Calculated properties

MgSnO₂ in Pm, monoclinic, Ga incorporated on the Mg sublattice (Ga_Mg) (site 2 of 3), 1 out of 6 by r2SCAN+D3(BJ) → cell parameter a 6.150 Å, lattice parameter b 3.985 Å, unit-cell parameter c 8.111 Å, ⟨d⟩ from the doped site to its 4 NNs 1.928 Å, change in average atomic volume -2.739 %